First-principles data

| crystal | system | functional | remark | result |
|---|---|---|---|---|
| Ni at the Σ5 (210)[001] symmetric tilt grain boundary in fcc Rh | substituting for Rh, 3.1 solute atoms per nm² | r²SCAN + Landauer transport | this method missed its lab check on pure metals' clean boundaries; what a magnetic solute adds depends strongly on the functional; the functionals differ on the solute's moment; may not be converged | spin-up resistance-area product 0.865 fΩ m²; specific resistance of the spin-down channel 0.805 fΩ m² |
| amorphous gallium zinc oxide with an atomic Ga:Zn ratio of 1:2 | O atom (bonded to 2 Ga and 1 Zn; 3.40 Å from the defect) at an O vacancy (charge 0; the missing O was bonded to 1 Ga and 2 Zn; nearest metals Ga at 1.5 Å, Zn at 1.6 Å, Zn at 2.0 Å, Ga at 3.1 Å and Zn at 3.6 Å) | LAK on r²SCAN geometries | such values missed their lab check; a learned potential made the glass; the sign means little, as η is near 1 | ¹⁷O quadrupole coupling C_Q (eQV_zz/h) 3.31 MHz |
| Si vacancy with added 4 H near the interface of SiO2 on Si(001) (model 3) | in the silicon, 3.4 Å away from interface 1 | r²SCAN | one site in one model; a nearby site is lower; a lower state of another sort isn't counted; includes a wider rearrangement of the stack; not checked against measurements | energy change on passivation, with atoms exchanged with H2 molecules and the Fermi level at the centre of the silicon band gap (negative if energy is released) -2.75 eV |
| bare C54-TiSi2(001) | reaction MoO2Cl2 → MoO2Cl* + Cl* at a full inhibitor layer of acetic acid (bound by AcOH → C2H3O2* + H*; 3.2 per nm²), less one molecule per cell,, 1.57 nm² cell | r²SCAN+rVV10 | not checked against measurements; the slab has a lower form | energy of the transition state with respect to the separated reactants -3.14 eV; final-state energy with products adsorbed, relative to reactants at infinite separation -3.47 eV |